| compound | symmetry | theory | result |
|---|---|---|---|
| BaMg2Sb2 | P-3m1 | r²SCAN+rVV10 | gap slope with pressure -18.2 meV/GPa; calculated gap slope with log volume 0.74 eV; calculated least direct gap slope with log volume 0.70 eV; hydrostatic bulk modulus 41.0 GPa |
| rhombohedral LaCu<sub>3</sub>S<sub>3</sub> | R-3 | r²SCAN | mean Bader charge (La) 1.77 e; mean Bader charge (Cu) 0.49 e; mean Bader charge (S) -1.08 e |
| tetragonal Mg<sub>2</sub>CdZnSe<sub>4</sub> | I-42m | r²SCAN+rVV10 | formation energy -1.1 eV/atom |
| AuS2Cl2 | P-1 | HSE06 | calculated band gap 1.5 eV |
| CsNdHgSe3 | Cmcm | r²SCAN+rVV10 | bulk over shear modulus 1.58; longitudinal sound speed 2.81 km/s; transverse sound speed 1.65 km/s; mean sound speed 1.83 km/s; Debye temperature 171 K; minimum lattice thermal conductivity 0.34 W/(m K) |
| tetragonal NbB<sub>2</sub> | I4<sub>1</sub>/amd | r²SCAN | plasma frequency 8.08 eV; rms Fermi velocity 8.41 ×10⁵ m/s; resistivity times mean free path 6.56 ×10⁻¹⁶ Ω m²; lowest plasma frequency 7.78 eV; highest plasma frequency 8.22 eV; resistivity times mean free path along best axis 6.34 ×10⁻¹⁶ Ω m² |
| C8H14O5 | P21 | r²SCAN+rVV10 | mean Bader charge (C) 0.55 e; mean Bader charge (H) 0.09 e; mean Bader charge (O) -1.13 e |
| triclinic C<sub>15</sub>H<sub>13</sub>ClN<sub>4</sub>O<sub>2</sub> | P-1 | r²SCAN+rVV10 | hole mass (along a) 7.2 m_e |
| rhombohedral Rb<sub>8</sub>Tl<sub>11</sub> | R-3c | r²SCAN | electrons outside the atoms per formula unit 0.09 |
| tetragonal Nb<sub>4</sub>N<sub>5</sub> | I4/m | r²SCAN | elastic constant (C16) -48.2 GPa |
| trigonal Na<sub>3</sub>Cr<sub>2</sub>H<sub>9</sub> | P-3m1 | r²SCAN | net magnetic moment 0.0 μB/atom |
| monoclinic Rb<sub>2</sub>Pt(CO<sub>3</sub>)<sub>2</sub> | C2/m | r²SCAN + spin-orbit coupling | r2SCAN gap with the coupling 1.72 eV |
| trigonal CsY(SO<sub>4</sub>)<sub>2</sub> | P-3 | r²SCAN | electrons per atom (filled shells, Cs 5p) 6.0; band centre from the valence band top (filled shells, Cs 5p) -5.28 eV; electrons per atom (filled shells, Y 4d) 1.1; band centre from the valence band top (filled shells, Y 4d) -4.00 eV; electrons per atom (filled shells, S 3p) 1.2; band centre from the valence band top (filled shells, S 3p) -5.86 eV |
| rhombohedral SrTcF<sub>6</sub> | R-3m | r²SCAN shifted to the HSE06 gap | refractive index at long wavelengths 1.61; electronic permittivity 2.58; refractive index at 589 nm 1.62; birefringence at long wavelengths 0.047; birefringence at 589 nm 0.049; Abbe number 59 |
| orthorhombic SrMgPtZn<sub>2</sub> | Imm2 | r²SCAN | unscreened plasma energy of free electrons 5.17 eV; least unscreened plasma energy over polarisations 4.71 eV; lowest plasmon 10.40 eV; plasmonic quality −ε1/ε2 at 633 nm 1.2; sunlight absorbed by an opaque piece 28 %; daylight through a 10 nm film 38 % |
| orthorhombic PdSiS | Pca2<sub>1</sub> | r²SCAN | energy above hull 154 meV/atom; cohesive energy 4.47 eV/atom; density 5.61 g/cm³ |